Simulation summary

NbV2 (Fd-3m), Ti substituting for Nb, 1 in 8 by r2SCAN => energy of substitution 0.42 eV
Sc3GaCN (P-3m1), W substituting for Sc (next to 3 C), 1 in 18 by mBEEF (remark: doubtful: it includes the strain energy of another functional's geometry) => energy of substitution -1.69 eV
orthorhombic Ba<sub>2</sub>SiO<sub>4</sub>, vanadium-for-Si substitution, 1 in 4 by HSE06 => energy of substitution 1.65 eV
C15 TiCo<sub>2</sub>, Cu-for-Ti substitution (CuTi), 1 in 8 by SevenNet-l3i5 (machine-learned potential) => energy of substitution 1.10 eV
ZrTi<sub>2</sub>N<sub>4</sub> (Cmcm), Ga-for-Ti substitution (GaTi), 1 in 12 by optB88-vdW (remark: doubtful: it includes the strain energy of another functional's geometry) => energy of substitution 5.04 eV
Zr<sub>5</sub>Te<sub>6</sub> (P-3m1), Mg-for-Zr substitution (MgZr) (site 1 of 4), 1 in 15 by SOGGA11 (remark: doubtful: it includes the strain energy of another functional's geometry) => energy of substitution 1.58 eV
Nb<sub>3</sub>S (C2), Zr-for-Nb substitution (ZrNb) (4-fold site), 1 in 24 by r2SCAN => energy of substitution -0.47 eV
CaZn<sub>2</sub>Ga<sub>3</sub> (P6/mmm), Al-for-Zn substitution (AlZn), 1 in 12 by PBEsol => energy of substitution 0.23 eV
Y2PdAg (Fm-3m), Au substituting for Ag, 1 in 8 by PBEsol => energy of substitution -1.07 eV
WC-type HfS, Br-for-S substitution (BrS), 1 in 18 by mBEEF (remark: doubtful: it includes the strain energy of another functional's geometry) => energy of substitution 3.30 eV
wurtzite CdS (P6<sub>3</sub>mc), Sn-for-Cd substitution (SnCd), 1 in 24 by rMS-RPBEl => energy of substitution 1.22 eV
Ba<sub>2</sub>PtSi (Amm2), Cs-for-Ba substitution (CsBa) (next to 6 Ba, 3 Pt and 4 Si), 1 in 16 by PBEsol => energy of substitution 1.17 eV
B<sub>5</sub>P<sub>3</sub>AsSb (R3m), Si-for-P substitution (SiP) (site 3 of 3), 1 in 12 by PET-OMat-S (machine-learned potential) => energy of substitution 1.03 eV
V5Al (C2/m), Ta substituting for V (site 2 of 3), 1 in 20 by PBEsol => energy of substitution 0.29 eV
GeBiTe<sub>3</sub> (P-1), Ga-for-Ge substitution (GaGe), 1 in 6 by LDA (remark: doubtful: it includes the strain energy of another functional's geometry) => energy of substitution -0.32 eV
CaF2-type PtAl<sub>2</sub>, Fe-for-Pt substitution (FePt), 1 in 16 by PET-OMat-S (machine-learned potential) => energy of substitution 2.50 eV
CaGeO<sub>3</sub> wollastonite, Te-for-Ge substitution (TeGe) (site 2 of 3), 1 in 6 by PBEsol => energy of substitution 2.64 eV
marcasite-type RuN<sub>2</sub>, In-for-Ru substitution (InRu), 1 in 8 by HSE06 => energy of substitution 1.02 eV
Ag<sub>2</sub>In (P-6m2), Sn-for-In substitution (SnIn) (site 1 of 3), 1 in 16 by PET-OMat-S (machine-learned potential) => energy of substitution 0.17 eV
Ca<sub>2</sub>AgGa<sub>3</sub>Ge<sub>4</sub> (C222), Sn-for-Ga substitution (SnGa) (4-fold site), 1 in 9 by r2SCAN => energy of substitution 0.48 eV
SrBi<sub>2</sub>O<sub>6</sub> (P-31m), Se-for-O substitution (SeO), 1 in 18 by SevenNet-l3i5 (machine-learned potential) => energy of substitution 1.94 eV
SnSi<sub>6</sub>CGe<sub>6</sub> (Cm), As-for-Ge substitution (AsGe) (site 6 of 6), 1 in 18 by PET-OMat-S (machine-learned potential) => energy of substitution -0.17 eV
In<sub>2</sub>MnTeO<sub>8</sub> (Cmmm), Pb-for-In substitution (PbIn), 1 in 4 by HSE06 (remark: doubtful: it includes the strain energy of another functional's geometry) => energy of substitution 2.56 eV
NiCuSn<sub>2</sub> (Pmma), Zn-for-Ni substitution (ZnNi), 1 in 8 by r2SCAN => energy of substitution 0.73 eV
ordered In<sub>0.5</sub>Al<sub>0.5</sub>As (Amm2), Pb-for-In substitution (PbIn) (8-fold site), 1 in 12 by WC (remark: doubtful: it includes the strain energy of another functional's geometry) => energy of substitution 0.30 eV
Ra<sub>3</sub>Mg<sub>2</sub>Sb<sub>4</sub> (C2/m), Bi-for-Sb substitution (BiSb) (3-fold site), 1 in 16 by HSE06 => energy of substitution 0.33 eV
Sn3S5Se, P substituting for S (site 2 of 2) in a sheet, 1 in 20 by r2SCAN => energy of substitution 2.60 eV
CuAl2-type FeGe<sub>2</sub>, Rh-for-Ge substitution (RhGe), 1 in 16 by r2SCAN => energy of substitution -0.02 eV
FeIr<sub>7</sub> (I4/mmm), Ru-for-Fe substitution (RuFe), 1 in 4 by TM (remark: doubtful: it includes the strain energy of another functional's geometry) => energy of substitution 0.14 eV
Ga<sub>5</sub>AlSb<sub>6</sub> (Pmm2), Si-for-Al substitution (SiAl), 1 in 4 by LDA (remark: doubtful: it includes the strain energy of another functional's geometry) => energy of substitution 1.18 eV
La<sub>2</sub>PdCu<sub>3</sub>Zn<sub>4</sub> (P-4m2), Co-for-Cu substitution (CoCu) (5-fold site), 1 in 12 by PBEsol => energy of substitution 0.20 eV
Mn2CoAl (F-43m), Hg substituting for Al, 1 in 8 by PBEsol (remark: doubtful) => energy of substitution 3.04 eV